At the rev-vdW-DF2 on r2SCAN+rVV10 geometries level, the reaction Al-O + H2 → Al-H + H-O of one molecule with one Al-O bond in Zr₂Al₂O₇ (amorphous) (at a representative 1.83 Å Al–O bond, with the attacked Al coordinated by 5 O, and the leaving O by 2 Al and 1 Zr at 105° and 152° to that bond) (remark: the same calculation in r2SCAN+rVV10 missed its lab check on reaction energies; a learned potential made the glass; other bonds change too; the search is unsure in glasses with a metal) shows a ΔE_rxn (vs. free molecule + empty glass, negative = favourable) of 1.54 eV. At the ωB97M-V/SMD//B3LYP-D4 level, the aqueous cleavage of the Zr-O bond of ZrF3-OSi(OH)3 (a cluster model of a silicate of Zr) by HF2⁻ (3 further explicit waters, etchant at 1 mol/L, a path on which the metal first binds the new group) (remark: this method missed its lab check; includes the metal's uptake of water; the metal may hold too few waters; forms with a further bridge, which can be much lower, were left out) shows a relative electronic energy of the third intermediate, uncleaved bond and a newly bound group other than H2O on the metal, referenced to the infinitely separated reactants of -201.1 kJ/mol, an electronic energy of the fourth transition state (Zr–O bond breaking) with respect to the isolated reactants of -179.4 kJ/mol and an E_elec(PC) rel. to isolated reactants of -206.9 kJ/mol. According to r2SCAN+rVV10//rev-vdW-DF2, the surface reaction HCOOH* → HCO* + OH* on the (0001) facet of Ru precovered with 1.9 1,3-CHD nm⁻² (1.59 nm² cell, chd: 1,3-cyclohexadiene) (remark: not checked against measurements; an adsorbed state may be short-lived) has an energy of reaction with all species adsorbed separately of -0.82 eV. At the LAK on r2SCAN geometries level, P63mc GaN containing 1.2×10²¹ cm⁻³ of P_N substitutional defects (2.78% of N sites) (neutral dopants in a periodic supercell, undoped r2SCAN lattice parameters, without SOC) (remark: not checked against measurements) shows a VBM energy of the doped crystal relative to the pristine VBM, after alignment at the host cores of 0.299 eV, a spectral weight retained by the valence band edge of 55 %, an atom-projected weight of P at the valence band edge EV of 18 %, a shift of the conduction band minimum on doping, referenced to the host atomic cores of 0.080 eV, a spectral weight PKm(k) of the conduction band edge state of 96 % and a P share of the CB edge of 0.9 %. According to PBE0-D3(BJ)/SMD//B3LYP-D4, rupture of the silicon–oxygen bond of the low-k organosilicate model compound Si(CH₃)F₂-OSiH₃ by the HF₂⁻ anion in an aqueous medium (3 extra explicit H2O, [etchant] = 1 M, associative pathway) (remark: this method missed its lab check; the vibrations don't confirm a saddle) has a Gibbs free energy of the second transition state (H transfer) relative to the separated reactants at 25 °C of 46.3 kJ/mol and a free energy of the third transition state (Si-O bond breaking) with respect to the isolated reactants at 25 °C of 57.4 kJ/mol. According to DFT-PBEsol, the band of the rock of CH3 bonded to Si (the 2nd highest in wavenumber of 3 such; 3 modes per cell) at the reacting site after the step SiMe3(NMe2) → SiMe3* + NMe2* on bare β-Si3N4(0001) (1.5 nm² cell) (remark: not checked against measurements; the product may have lower forms) has an out-of-plane IR intensity per cell of 6.9 km/mol. At the DFT (r2SCAN) level, dissolved Co in RhSi (Pnma) (rich limits set by the pure elements or spontaneous vacancies, ignoring other compounds) (remark: not checked against measurements) shows an equilibrium activation energy for diffusion by the interstitial mechanism, relative to its most stable site (Rh-rich limit) of 2.28 eV and an equilibrium activation energy for diffusion by the interstitial mechanism, relative to its most stable site (Si-rich limit) of 3.97 eV. At the harmonic transition-state theory on optB88-vdW//rev-vdW-DF2 level, the reaction Ti(CH3)2Cp2* → Ti(CH3)2(Cp)* + (Cp)* on Si-terminated C54-TiSi2(111) precovered with 5.5 I per nm² (1.82 nm² cell) (remark: the same calculation in rev-vdW-DF2 missed its lab check on clean surfaces' barriers; the surface itself rearranges; DFT didn't follow the whole path; may be too fast, as any rise to the separated fragments isn't counted) shows a log₁₀ of the forward rate constant kf (s⁻¹) at 200 °C of -2.3, a log₁₀ of the forward rate constant kf (s⁻¹) at 300 °C of 0.3 and a log₁₀ of the forward rate constant kf (s⁻¹) at 400 °C of 2.1. According to ωB97M-V/SMD//B3LYP-D4, Ge–O bond cleavage in Ge(OH)₃-OGe(OH)₃ (a cluster model of GeO₂) by OH⁻ in aqueous solution (4 extra explicit H2O, [etchant] = 1 M, associative pathway) (remark: this method missed its lab check) has a ΔE_elec of the reactant complex vs. separated reactants of -111.4 kJ/mol, an Eel(TS1) − Eel(separated reactants) for Ge–O bond formation with H transfer of -88.0 kJ/mol, an electronic energy of the intermediate (IM, adduct) relative to the separated-reactant asymptote of -127.6 kJ/mol, an electronic energy change from the isolated reactants to transition state 2 (Ge-O bond dissociation) of -95.3 kJ/mol and an E_elec(PC) rel. to isolated reactants of -109.0 kJ/mol. At the r2SCAN+rVV10 level, the reaction Ga* + 3 F* + 2 SiBr4(g) → GaFBr2(g) + 2 SiFBr3(g) at the added Ga atom (originally bonded to 6 F) on (011̄2) surface of GaF₃ with one extra GaF₃ unit (periodic surface cell, 2.01 nm² in area) (remark: this method missed its lab check on which materials etch) shows an overall reaction energy, normalized per atom removed of 0.82 eV. At the TASK level, oxygen-vacancy–sulfur complex near the interface of an amorphous SiO₂ film on amorphous InGaZnO₄ (0.8 Å into the a-InGaZnO₄ from interface 1) (remark: one site in one model; one charge is only metastable; the glass itself may hold the carrier; the passivant doesn't stay bonded at the defect; includes a wider rearrangement of the stack; an unsure charge correction; its depth differs with its charge; the same calculation in HSE06 missed its lab check) shows a trap energy ET − EV for the +6/+5 transition, with respect to the a-InGaZnO₄ valence band of 3.38 eV. At the rev-vdW-DF2 level, the band of the antisymmetric deformation of CH3 bonded to C (6 modes per cell) at the reacting site before the step O-SiH2(NHtBu)* + H2O → O-SiH2(OH)* + tBuNH2 (earlier: SiH2(NHtBu)2 binds at O-H and loses NHtBu as tBuNH2) on a-InGaZnO₄ (6.9 OH/nm²) (computational cell 1.2 nm² in area) (remark: such values missed their lab check in r2SCAN+rVV10; one small patch, and a learned potential made the glass) shows an intensity-weighted average harmonic wavenumber of 1448 cm⁻¹. According to RPBE ΔSCF on r2SCAN+rVV10 geometries, an I atom (in I3Ti; bonded to Ti, and to 3 Mo of the surface; one of 3 alike) of reacted TiI4 (split into I3Ti (on Mo) and I (on Mo)) on uncovered (110) face of molybdenum (coverage 0.89 × 10¹⁴ cm⁻²) (remark: not checked against measurements; other products may be lower) has a core-level I 3d5/2 binding-energy shift (relative to I bonded to Ti in gaseous titanium tetraiodide, after adding the adsorbate-free surface's work function) of -1.12 eV. According to ωB97X-D3(BJ), the gas-phase ligand exchange SnCl2 + Si(CH3)3(N(CH3)2) → Sn(N(CH3)2)Cl + SiCl(CH3)3 has an entropy change of the reaction at 298 K and 1 bar of -9.5 J/(mol K) and a ZPE contribution to the enthalpy of reaction of 0.6 kJ/mol. According to HISS, the Si_{C}-Mg_{Si} associate in 4H-silicon carbide (on the quasi-cubic site of C and the quasi-cubic site of Si, net spin 1 μB at charge +3 and 2 μB at charge +2) (remark: it has rearranged away from the named sites; one charge is never the lowest (negative U); such values missed their lab check) has a structural relaxation energy of the q = +3 state from the atomic positions of the q = +2 state of 0.54 eV and a structural relaxation energy of the q = +2 state from the atomic positions of the q = +3 state of 0.80 eV. At the PBE0-D3(BJ)/SMD//B3LYP-D4 level, the aqueous cleavage of the Si-Sb bond of SiF3-SbH2 (a cluster model of antimony-doped silicon) by water (in neat water with 3 additional explicit waters, associative route) (remark: this method missed its lab check) shows a ΔGPC relative to isolated reactants (T = 25 °C) of -50.9 kJ/mol.